Calculated properties

SrMg5Se5S (Cm) was studied in PET-OMAD-S (machine-learned potential), where its vt (polycrystal) equals 3.021 km/s and its Debye temperature (elastic) equals 360.2 K.
Within HSE06 hybrid DFT, Cs2Ti2TeSe3 (P1) is found to have a vt (polycrystal) of 1.218 km/s and a Debye temperature (elastic) of 119.9 K.
Cd2Sn2BiSb3 (C2) was studied in PET-MAD-S 1.6 (machine-learned potential), where its vt (polycrystal) equals 1.724 km/s and its Debye temperature (elastic) equals 174.3 K.
Within DFT (PBEsol), BaAs2Te2Se6 (P-1) is found to have a vt (polycrystal) of 1.263 km/s and a Debye temperature (elastic) of 136.7 K.
Within PET-OMat-S (machine-learned potential), B4Si4Ge4AsP3 (P-4) is found to have a vt (polycrystal) of 4.530 km/s and a Debye temperature (elastic) of 584.6 K.
Within PET-OMat-S (machine-learned potential), Ru4IrRh3Co2 (C2) is found to have a vt (polycrystal) of 3.490 km/s and a Debye temperature (elastic) of 486.2 K.
YSc5Ga2O2 (Amm2) was studied in r2SCAN meta-GGA, where its vt (polycrystal) equals 3.842 km/s and its Debye temperature (elastic) equals 488.6 K.
Within PET-MAD-S 1.6 (machine-learned potential), Li4Al3GaSe8 (I-4m2) is found to have a vt (polycrystal) of 2.418 km/s and a Debye temperature (elastic) of 282.0 K.
Within MACE-MPA-0 (machine-learned potential), CdTaNbO6 (Cm) is found to have a vt (polycrystal) of 2.598 km/s and a Debye temperature (elastic) of 359.7 K.
Within PET-MAD-S 1.6 (machine-learned potential), MgCd2Y3Cu3 (Amm2) is found to have a vt (polycrystal) of 2.130 km/s and a Debye temperature (elastic) of 257.5 K.
Within PET-MAD-S 1.6 (machine-learned potential), Ag2Ga2Te3Se (Fmm2) is found to have a vt (polycrystal) of 1.714 km/s and a Debye temperature (elastic) of 186.0 K.
Ta7NbAu4 (I4mm) was studied in PET-MAD-S 1.6 (machine-learned potential), where its vt (polycrystal) equals 1.790 km/s and its Debye temperature (elastic) equals 230.1 K.